Simulation summary

amorphous form of Ga2O3, O atom (bonded to 3 Ga; 2.55 Å from the defect) at interstitial H (charge -1; as H on metal; nearest metals Ga at 1.6 Å, Ga at 1.7 Å, Ga at 2.5 Å, Ga at 2.6 Å and Ga at 3.2 Å) | DFT (r2SCAN) (remark: not checked against measurements; a learned potential made the glass; usually not the lowest form at this charge; without the cell's charged background, about 0.2 eV higher per unit of positive charge; with the core hole its sign may differ) | initial-state oxygen 1s core-electron binding energy minus its mean value in the film without defects: -0.26 eV | O 1s BE shift (initial state only, same atom, defective minus pristine): -0.27 eV
the reaction H2O* + Cl* → HCl* + OH* on Ni/Si-terminated NiSi(111) | optB88-vdW//rev-vdW-DF2 (remark: the same calculation in rev-vdW-DF2 missed its lab check; the top lies below the separated reactants or products) | activation barrier from reactants adsorbed at infinite separation: 0.40 eV
polar orthorhombic (Pca21) Hf0.5Zr0.5O2, (111) film at -2% biaxial strain, one quasi-random Hf16Zr16O64 cell | r2SCAN+rVV10 | ECN(Hf): 6.8 | average length of bonds to Hf: 2.119 Å | ECN(Zr): 6.8 | average length of bonds to Zr: 2.131 Å | ECN(O): 3.4 | average length of bonds to O: 2.123 Å
TiN(001)–monoclinic HfO2(010)–TiN(001) sandwich structure, added N atom (bonded to 1 Ti at 1.90 Å and 2 Hf at 1.95 to 2.14 Å; 2.1 Å into the monoclinic HfO2(010) from the electrode's outer plane) at N on O's site (2.1 Å into the monoclinic HfO2(010) from the electrode's outer plane) in a stack | PBEsol ΔSCF on r2SCAN geometries (remark: atoms' shifts narrowly missed their lab check; one small model of the interface; the stack has a lower, rebuilt form; includes a wider rearrangement of the stack; atoms move off their sites) | N 1s XPS peak position in binding energy (EF = 0, calibrated to one measured peak): 396.01 eV | N 1s XPS chemical shift from the mean line of the electrode interior in the defect-free stack: -1.25 eV | nitrogen 1s chemical shift excluding final-state screening, referred to the average photoemission line inside the electrode when the defect is not present: -1.58 eV | N 1s BE shift due to core-hole screening, relative to the mean line inside the electrode with the defect absent: 0.33 eV
zinc-blende gallium monoarsenide [F-43m], chlorine-on-arsenic substitution, neutral, Cl relaxed off the site, 1e20 defects/cm³ | r2SCAN + T-matrix and Boltzmann transport (remark: this method missed its lab check; rough, as an atom is too loosely held to be harmonic) | mean phonon-defect scattering rate τ⁻¹ at 0.5 THz from the force-constant perturbation VK alone: 1.2 ns⁻¹ | mean phonon-defect scattering rate τ⁻¹ at 1 THz from the force-constant perturbation VK alone: 180 ns⁻¹ | mean phonon-defect scattering rate τ⁻¹ at 1.5 THz from the force-constant perturbation VK alone: 130 ns⁻¹ | mean phonon-defect scattering rate τ⁻¹ at 2 THz from the force-constant perturbation VK alone: 77 ns⁻¹ | mean phonon-defect scattering rate τ⁻¹ at 3 THz from the force-constant perturbation VK alone: 78 ns⁻¹ | mean phonon-defect scattering rate τ⁻¹ at 4 THz from the force-constant perturbation VK alone: 230 ns⁻¹
amorphous SiO2 slab bearing 4.1 OH per square nanometer of surface, band of the O-H stretch of hydrogen-bonded OH bonded to Si (one mode per cell) at the reacting site before the step O-H* + O-MoCl4* → (O)2MoCl3* + HCl (earlier: MoCl5 binds at O-H and loses Cl as HCl), 1.5 nm² cell | DFT (PBEsol) (remark: not checked against measurements; one small patch, and a learned potential made the glass) | infrared intensity I⊥ (per cell, field perpendicular to the surface plane): 6.0 km/mol
isolated neutral Lu–Hf diatomic system, lowest electronic state found, relative to the separate atoms | scalar-relativistic r2SCAN (remark: not checked against measurements) | interaction potential at an internuclear distance of 0.4 Å: 9729.9 eV | interaction potential at an internuclear distance of 0.45 Å: 6736.5 eV | interaction potential at an internuclear distance of 0.5 Å: 4774.1 eV | interaction potential at an internuclear distance of 0.6 Å: 2446.8 eV | interaction potential at an internuclear distance of 0.7 Å: 1308.9 eV | interaction potential at an internuclear distance of 0.8 Å: 736.5 eV
otherwise H-covered Si(001)-2×1 with its in-plane lattice constant strained by −3.0%, reaction Cl* + H* → HCl(g) (recombinative desorption; both atoms leave one Si atom) with both atoms from the first of two neighbouring top atoms that aren't dimerised (SiH-Cl and SiH-H), 2.22 nm² cell | r2SCAN+rVV10 (remark: not checked against measurements) | reaction energy including product desorption: 2.35 eV | pre-desorption reaction energy (to adsorbed products): 2.07 eV | product desorption energy: 0.28 eV
AlH(CH3)I adsorbed on Al-terminated Al3Ti(110) | rev-vdW-DF2 (remark: this method missed its lab check) | chemisorption or physisorption energy (negative if bound): -1.93 eV | reaction energy to form it from solid aluminum and gaseous CH4, HI and H2: -1.83 eV
clean tungsten (110) surface, ordered monolayer of the thiol C8H18S (R-SH → RS* + ½ H2, R = octyl), 4.72 molecules per nm², 1 per cell | r2SCAN+rVV10 on rev-vdW-DF2 geometries (remark: this kind of calculation missed its lab check; such changes were mostly too negative) | ΔΦ: -2.16 eV
the aqueous cleavage of the Si-Si bond of Si(OH)3-SiH3 (a cluster model of silicon) by water, 6 further explicit waters, in pure water, associative path | PBE0-D3(BJ)/SMD//B3LYP-D4 (remark: this method missed its lab check; in ωB97M-V/SMD it lies below a neighboring minimum, so is no barrier from that side) | Gibbs free energy of the first transition state (Si-O bond formation and H transfer) relative to the separated reactants at 25 °C: 67.6 kJ/mol
the reaction CCHCHCC(C)O* → CHCHCC(C)O* + C* on Ir(211) | RPBE//rev-vdW-DF2 | forward barrier Ea,fwd, referenced to the adsorbed reactant: 1.28 eV
aqueous oxidation of the Si-Si bond of SiH3-SiH3 (a cluster model of silicon) by H2O2 with HCl, 3 further explicit waters, etchant at 1 mol/L, its parts already together, one-step oxidation | ωB97M-V/SMD//B3LYP-D4 (remark: this method missed its lab check) | gas-phase electronic contribution to ΔG‡ at 25 °C: 75.2 kJ/mol | continuum solvation correction ΔΔG_solv to the free-energy barrier at 25 °C: 21.6 kJ/mol | zero-point energy contribution to the Gibbs free energy of activation at 25 °C: -2.3 kJ/mol | finite-temperature enthalpy correction to the Gibbs free energy barrier (without ZPVE) at 25 °C: 0.7 kJ/mol | −TΔS contribution to ΔG‡ at 25 °C: 46.1 kJ/mol
electron-impact ion-pair formation of Se⁺ and H⁻ from gas-phase SeH | PBE0-D3(BJ)//ωB97X-D3(BJ) (remark: not checked against measurements) | thermochemical threshold at 0 K: 12.32 eV
gaseous BH2(AsH3), name: (arsine)dihydridoboron | PBE0-D3(BJ)//ωB97X-D3(BJ) (remark: not checked against measurements) | anion vertical detachment energy (after anion rearrangement): 3.17 eV
TiN(111)/o-Hf0.5Zr0.5O2/TiN(111) capacitor with 5.6 excess O atoms/nm², O atom (bonded to 3 Ti at 2.17 to 2.27 Å and 2 Zr at 2.18 to 2.43 Å; 3.3 Å from the defect's centre; 1.4 Å outside the electrode's outer plane that the polarization points away from) at Cl on O's site (1.6 Å into the orthorhombic Hf0.5Zr0.5O2 from the electrode's outer plane that the polarization points away from) in a stack | r2SCAN ΔSCF (remark: atoms' shifts narrowly missed their lab check; one small model of the interface; the oxide has a head-to-head domain wall; the oxide's binding energies are probably too high) | O 1s XPS peak position in binding energy (EF = 0, calibrated to one measured peak): 531.61 eV
aqueous reaction with reactants H2O and Si(OH)3(CH2CH2SiH3) and products SiH3(CH2CH3) and Si(OH)4, undissociated molecules at 1 mol/L in pure water, no explicit solvent | PBE0-D3(BJ)/SMD//B3LYP-D4 (remark: checked against only a few measurements) | Gibbs free energy change for the reaction at 25 °C: -102.7 kJ/mol
R3m InGaZnO4 with Ti substituted for 6.25% of the In atoms (7.7×10²⁰ cm⁻³), crystal with Ga and Zn in separate layers, periodic array of neutral dopants, at the undoped r2SCAN lattice, no spin-orbit coupling | TASK on r2SCAN geometries (remark: not checked against measurements; dopant states pin the Fermi level, so the carrier count is an estimate) | mean energy of the lowest Ti d level in the conduction band (above the valence band edge): 3.41 eV | bottom of the lowest Ti d level in the conduction band (above the valence band edge): 3.30 eV | top of the lowest Ti d level in the conduction band (above the valence band edge): 3.44 eV | filling of the lowest Ti d level in the conduction band: 18 % | share on Ti of the lowest Ti d level in the conduction band: 76 %
amorphous indium gallium zinc oxide with an atomic ratio of In:Ga:Zn = 1:4:1, O atom (bonded to 1 In and 2 Ga; 2.79 Å from the defect) at an O vacancy (charge +2; the missing O was bonded to 1 In and 2 Ga; nearest metals In at 2.2 Å, Ga at 2.7 Å, Ga at 2.8 Å, In at 3.3 Å and Ga at 3.5 Å) | DFT (r2SCAN) (remark: not checked against measurements; a learned potential made the glass; without the cell's charged background, about 0.2 eV higher per unit of positive charge; with the core hole its sign may differ) | initial-state oxygen 1s core-electron binding energy minus its mean value in the film without defects: 0.44 eV | O 1s BE shift (initial state only, same atom, defective minus pristine): 0.40 eV
amorphous indium gallium zinc oxide with an atomic ratio of In:Ga:Zn = 5:1:6, Zn atom (bonded to 4 O at 1.93 to 2.04 Å), defect-free, quenched sample 4 | HSE06 on r2SCAN geometries (remark: such values missed their lab check; a learned potential made the glass) | ⁶⁷Zn NQCC (C_Q): -20.9 MHz
reduced-density amorphous InGaZnO4 (ρ = 5.24 g cm⁻³), In atom (with a share of the trapped electrons; neighbours O at 2.10, 2.12 and 2.19 Å; nearest metal Zn at 2.53 Å; 1.8 Å from the defect) at an O vacancy (charge 0; the missing O was bonded to 2 In and 1 Zn; nearest metals In at 1.8 Å, Zn at 2.1 Å, In at 2.5 Å, Ga at 3.1 Å and Ga at 3.6 Å) | HSE06 on r2SCAN geometries (remark: such values missed their lab check, which had only other elements; a learned potential made the glass) | ¹¹⁵In nuclear quadrupole coupling constant (C_Q): 354 MHz | quadrupole asymmetry parameter η: 0.89
pristine Cu(111), (cyclopentadienyl)tris(dimethylamido)hafnium adsorbed on a full inhibitor layer of pyrrole (bound by pyrrole → C4H4N* + ½ H2; 4.0 per nm²), 1.48 nm² cell | r2SCAN+rVV10 | d(H_mol···N_inh), shortest: 2.60 Å | height of the precursor Hf atom above the topmost heavy atom of the undisturbed layer: 2.6 Å | Bader net charge of the adsorbate: 0.09 e
fluorinated wurtzite ZnO(10-10), with 11.9 F per nm², ligand transfer F* + SiCl4 → Cl* + SiFCl3, which hands Cl to a top Zn atom (originally bonded to 4 F and 1 O), 1.34 nm² cell | HSE06-D3(BJ)//r2SCAN+rVV10 (remark: not checked against measurements; the surface is metastable, as it has a lower form) | adsorption energy of the reactant in the initial state, negative when bound: -0.56 eV | reaction energy from the separated reactants to the separated products: -1.08 eV | E(adsorbed products) − E(separated reactants): -1.55 eV | E_des of the gaseous product: 0.47 eV
Al [Fm-3m], Ti-Ti pair (Ti on Al's site), 108-site supercell, 4.96 Å apart, on lattice sites 4.88 Å apart, sharing 2 host neighbours | DFT (r2SCAN) (remark: this method missed its lab check on indium's pairs in Cu and Ag) | E_bind (> 0 attractive, < 0 repulsive): 0.008 eV
wurtzite Ga0.75Sc0.25N alloyed with Al at 33.3% of the cation sites, stress-free, one quasi-random Ga20Al16Sc12N48 cell | r2SCAN+rVV10 | mass density ρ: 4.510 g/cc | effective polar optical phonon frequency in the plane normal to c: 579 1/cm | effective IR-active phonon frequency for E ∥ c: 495 1/cm
reaction Hf(N(CH3)2)2(NH3)* → Hf(N(CH3)2)2(NH2)* + H* on Hf/N-terminated HfN(100) | harmonic transition-state theory on r2SCAN+rVV10//rev-vdW-DF2 (remark: the same calculation in rev-vdW-DF2 missed its lab check on barriers; the program warned about an electronic state; the barrier may be too low, as DFT didn't follow the whole path) | decadic logarithm of the forward rate coefficient in s⁻¹ at 200 °C: 8.2 | decadic logarithm of the forward rate coefficient in s⁻¹ at 300 °C: 8.8 | decadic logarithm of the forward rate coefficient in s⁻¹ at 400 °C: 9.3 | log10 of the reverse rate coefficient in s⁻¹ per surface site at 300 °C, for unit coverages of the reacting species: -0.7
Si–O bond cleavage in Si(NHSiH3)2(OH)-OSiH3 (silicon oxynitride cluster model) via acid hydrolysis with H3O⁺ in water, 3 further explicit waters, etchant at 1 mol/L, associative path | PBE0-D3(BJ)/SMD//B3LYP-D4 (remark: this method missed its lab check; the change with temperature is unreliable) | log10(k_Eyring/s⁻¹) per bond at 80 °C with 1 mol/L etchant: 1.2 | log10(k_Eyring/s⁻¹) per bond at 160 °C with 1 mol/L etchant: 1.3
NH2/NH3-terminated AlN(0001) (3:1, one ligand on every top Al) after HF adsorption at 1.0 nm⁻², 1.00 nm² cell | r2SCAN+rVV10 (remark: the polar slab has an unscreened field) | VBM of the upper half of the slab vs. vacuum: -4.93 eV | LUMO level of the upper half of the slab relative to vacuum: -0.74 eV
silylation channel of the gas-phase RhCl(PF3)2 + SiH2Cl2 reaction leading to Rh(SiHCl2)(PF3)2 + HCl | PBE0-D3(BJ)//ωB97X-D3(BJ) (remark: not checked against measurements) | TS enthalpy at 298 K relative to separated reactants (singlet pathway, step 1 of 2): -90.8 kJ/mol
CHNH2 on the Al/Ni-terminated (110) surface of NiAl | rev-vdW-DF2 | d_min(C–Ni), adsorbate C to surface Ni: 1.97 Å | d_min(C–Al), adsorbate C to surface Al: 2.01 Å | d_min(N–Al), adsorbate N to surface Al: 2.00 Å | C–H bond length in the adsorbate: 1.10 Å | C–N bond length in the adsorbate: 1.51 Å | N–H bond length in the adsorbate: 1.03 Å
the gas-phase ion-pair formation e⁻ + MoClBr → MoBr⁺ + Cl⁻ + e⁻ | PBE0-D3(BJ)//ωB97X-D3(BJ) (remark: not checked against measurements) | thermochemical threshold at 0 K: 8.43 eV
dissociation step *RhCl(CO) → *RhCl + *CO on I/Rh(111) with 4.0 I atoms per nm² already on the surface, 1.01 nm² cell | RPBE//rev-vdW-DF2 (remark: the barrier may be too high, as the path starts above the reactants' lowest state; the saddle has no imaginary mode on a rigid slab) | forward barrier Ea,fwd, referenced to the adsorbed reactant: 0.73 eV | reverse activation barrier from the separately adsorbed products: 0.57 eV | transition-state energy relative to that on the clean surface, both referenced to the gas phase: 0.80 eV